Simulation summary

According to transition-state theory on HSE06-D3(BJ)//r2SCAN+rVV10 with a ωB97M-V cluster correction, the reaction O-SiHCl(OH)* + H2O → O-SiH(OH)2* + HCl (co-reactant's ligand exchange; following O-H* + SiHCl3 → O-SiHCl2* + HCl and then O-SiHCl2* + H2O → O-SiHCl(OH)* + HCl; the grafted Si is bonded to one O of the surface) on (101) surface of α-cristobalite SiO2 with 4.9 Q³ silanols per nm² (computational cell spanning 1.63 nm^2) (remark: r2SCAN+rVV10 missed its lab check on barriers; a higher saddle may lie on the way) has a log10 of the rate of crossing the barrier in s⁻¹ (from the gas at 1 Torr, per free site, 100 °C) of -3.8, a log10 of the rate of crossing the barrier in s⁻¹ (from the gas at 1 Torr, per free site, 200 °C) of -2.8, a log10 of the rate of crossing the barrier in s⁻¹ (from the gas at 1 Torr, per free site, 300 °C) of -2.1, a log10 of the rate of crossing the barrier in s⁻¹ (from the gas at 1 Torr, per free site, 400 °C) of -1.6, a log10 of the rate constant of crossing the barrier in s⁻¹ (from the adsorbed state, 100 °C) of -2.1 and a log10 of the rate constant of crossing the barrier in s⁻¹ (from the adsorbed state, 200 °C) of 0.8.